individual Li atom on a free-standing 1H-MoS2 membrane with a defect cut from its upper face by removing one Mo and three S atoms bonded to it, where it lands from above
functional: r2SCAN+rVV10
QTAIM charge of Li: 0.91 e
m_Hirshfeld(Li): 0.01 μB
net magnetic moment (spin): 1 μB
nearest-neighbor Li–S distance: 2.38 angstrom
nearest-neighbor Li–Mo distance: 2.89 angstrom

H-capped silicon (100)-(2×1) surface, one H on each atom of the dimers, MoOF4 adsorbed, 1.18 nm² cell, gas at 10 Pa
functional: transition-state theory on HSE06-D3(BJ)//r2SCAN+rVV10
remark: not checked against measurements; an electron probably moves on adsorption
lg θ_eq for molecular adsorption at 250 °C, with no reactions considered: -7.8